Task: estimate the RPBE//rev-vdW-DF2 result for the loss of one Cl atom from adsorbed AlH3Cl to the Ru(0001) surface, leaving AlH3* and Cl* (remark: DFT didn't follow the whole path).
Answer: E_TS − E_IS, with the adsorbed reactant as initial state 1.03 eV

Q: What does r²SCAN+rVV10//rev-vdW-DF2 give for SiF2I* dissociation to SiF2* + I* on Si-terminated IrSi(011) (cell axes ordered b < a < c) (remark: the same calculation in rev-vdW-DF2 missed its lab check)?
A: The E_TS − E_IS, with the adsorbed reactant as initial state is 0.03 eV.

Task: estimate the r²SCAN+rVV10//rev-vdW-DF2 result for the loss of one H atom from adsorbed BH2F to the Rh(211) surface, leaving BHF* and H* (remark: the same calculation in rev-vdW-DF2 missed its lab check; the slab's lower magnetic state isn't used; further bonds break past the saddle; the top lies below the separated reactants or products).
Answer: E_TS − E_IS, with the adsorbed reactant as initial state 0.01 eV and E_TS − E(gas-phase reactant) -2.42 eV

Q: What does rev-vdW-DF2 give for the reaction Ti(C2H5)Br3* → Ti(C2H4)Br3* + H* on Al-terminated γ-TiAl(110) (remark: this method missed its lab check; further bonds break past the saddle)?
A: The E_TS − E_IS, with the adsorbed reactant as initial state is 0.94 eV.

Task: estimate the rev-vdW-DF2 result for decomposition of surface-bound Ni(CO) to Ni* and CO* on Al/Ni-terminated NiAl (110) (remark: this method missed its lab check).
Answer: E_TS − E_IS, with the adsorbed reactant as initial state 0.68 eV

Task: estimate the r²SCAN+rVV10//rev-vdW-DF2 result for SiHCl3(ads) → SiHCl2(ads) + Cl(ads) on hexagonal MoSi2(10-11) (Si termination) (remark: the same calculation in rev-vdW-DF2 missed its lab check; the saddle is mainly another motion than the bond's breaking; further bonds break past the saddle).
Answer: E_TS − E_IS, with the adsorbed reactant as initial state 0.36 eV and E_TS − E(gas-phase reactant) -0.06 eV

Q: What does optB88-vdW//rev-vdW-DF2 give for MoO2(CH3)I* dissociation into MoO2I* and CH3* on Mo(110) (remark: the same calculation in rev-vdW-DF2 missed its lab check; the barrier may be too low, as DFT didn't follow the whole path)?
A: The E_TS − E_IS, with the adsorbed reactant as initial state is 0.31 eV.

Q: What does optB88-vdW//rev-vdW-DF2 give for the fragmentation of adsorbed CHCC into CH and C2 adspecies on Al-terminated Al3Ti(110) (remark: the same calculation in rev-vdW-DF2 missed its lab check)?
A: The E_TS − E_IS, with the adsorbed reactant as initial state is 1.64 eV.

Task: estimate the RPBE//rev-vdW-DF2 result for Rh(CH2CHCH2)2(CH2CHCH)* → Rh(CH2CHCH2)2* + CH2CHCH* on Al/Rh-terminated RhAl(110).
Answer: E_TS − E_IS, with the adsorbed reactant as initial state 0.40 eV

Task: estimate the rev-vdW-DF2 result for SiH3Cl(ads) → SiH3(ads) + Cl(ads) on C54-TiSi2(131) (Si/Ti termination, a < b < c) (remark: this method missed its lab check; it probably has a faster way to split).
Answer: E_TS − E_IS, with the adsorbed reactant as initial state 0.21 eV and E_TS − E(gas-phase reactant) -1.38 eV

Q: What does RPBE//rev-vdW-DF2 give for the reaction CH2CCHC(CH2)OH* → CH2CCHC(CH2)O* + H* on Sc/Si-terminated ScSi(010) (axes c < a < b)?
A: The E_TS − E_IS, with the adsorbed reactant as initial state is 0.51 eV and the E_TS − E(gas-phase reactant) is -1.19 eV.

Task: estimate the optB88-vdW//rev-vdW-DF2 result for the decomposition of adsorbed AlH(N(CH3)3) into adsorbed Al(N(CH3)3) and an adsorbed H atom on Co(0001) (remark: the same calculation in rev-vdW-DF2 missed its lab check).
Answer: E_TS − E_IS, with the adsorbed reactant as initial state 0.03 eV

Task: estimate the r²SCAN+rVV10//rev-vdW-DF2 result for SiIN(C(CH3)(NCH(CH3)2))(CH(CH3)2)* → iPr-amd* + SiI* on the Si-terminated CoSi2(111) surface (iPr-amd: N,N'-diisopropylacetamidinate) (remark: the same calculation in rev-vdW-DF2 missed its lab check).
Answer: E_TS − E_IS, with the adsorbed reactant as initial state 1.40 eV

Task: estimate the optB88-vdW//rev-vdW-DF2 result for the loss of one O atom from adsorbed CCCH2CH(O)O to the W(110) surface, leaving CCCH2CHO* and O* (remark: the same calculation in rev-vdW-DF2 missed its lab check).
Answer: E_TS − E_IS, with the adsorbed reactant as initial state 0.50 eV

Q: What does RPBE//rev-vdW-DF2 give for the reaction Al(C2H5)I* → AlI* + C2H5* on Al-terminated θ-CuAl2(001)?
A: The E_TS − E_IS, with the adsorbed reactant as initial state is 0.60 eV.

Task: estimate the rev-vdW-DF2 result for the elementary step *BN → *B + *N on the Si-terminated tetragonal WSi2(112) surface (remark: this method missed its lab check; the surface itself rearranges).
Answer: E_TS − E_IS, with the adsorbed reactant as initial state 1.33 eV